With HISS, we obtain for interstitial H near SiO₂ on Si-strained Si₀.₇₅Ge₀.₂₅(110) (9.5 Å into the Si0.75Ge0.25 from interface 2, bonded to 2 Si at charge +1, bonded to 1 Si at charge -1) (remark: one site in one model; a metastable level in HSE06; the same calculation in HSE06 missed its lab check) a trap energy ET − EV for the +1/0 transition, with respect to the Si₀.₇₅Ge₀.₂₅ valence band of 0.99 eV and a trap energy ET − EV for the 0/-1 transition, with respect to the Si₀.₇₅Ge₀.₂₅ valence band of 0.48 eV.